When TiNi2 (Fd-3m) (-1.6% uniaxial strain along [001]) is calculated with PET-OMAD-S (machine-learned potential), the frequency of the lowest Γ-point optical mode (negative values denote imaginary frequencies) is 29.53 cm-1.
When monoclinic Ag2Ga2S3Te (C2) (-0.75% (010) biaxial strain) is calculated with HSE06, the frequency of the lowest Γ-point optical mode (negative values denote imaginary frequencies) is 33.45 cm-1.
When Ti2CoSi (F-43m) (on the lattice of Ti2CoGa) is calculated with PBEsol+DMFT, the largest lasting magnetic moment of any d shell in the paramagnetic regime is 1.287 μB and the largest unscreened (instantaneous) d-shell local moment is 1.986 μB.
We ran PBEsol on tetragonal ZrRhPdAl (I-4m2) (remark: doubtful) and found that its electrical resistivity at 300 K is 48.0 μΩ-cm.
When orthorhombic Cr2Ni3Pt3 (Fmmm) is calculated with HSE06 (remark: doubtful: the cell isn't fully relaxed), the incompressibility is 159 GPa.
When NbPd2 (Immm) (at 2 GPa) is calculated with HSE06 (remark: without LO-TO splitting), the highest optical phonon frequency at Γ is 203 cm-1.
We ran LC-ωPBE on SnSi2Ge3 (I-4m2) (+2% uniaxial strain along [001]) and found that its calculated VBM–CBM gap is 4.93 eV.
When rhombohedral Ca2PCl (R-3m) is calculated with optB88-vdW, the hole conductivity effective mass (directional harmonic mean) is 0.730 m_0.